DFT results

Pt2Ni2GeSi3 (Pm), -1.6% biaxial strain in the (001) plane; PET-OMat-S (machine-learned potential); cell volume per atom 14 A^3/atom
NaLiS$_2$ (P3m1), -1.5% equibiaxial strain in (0001); PBEsol; cell volume per atom 19 A^3/atom